{"formula": "rhombohedral YLuO3", "sg": "R-3c", "xc": "PBE", "calculated bandgap energy [eV]": 3.12}
{"formula": "rhombohedral Mn2SbPSe6", "sg": "R3", "case": "+2.4% biaxial strain in the (0001) plane", "xc": "optB88-vdW", "calculated bandgap energy [eV]": 0.00}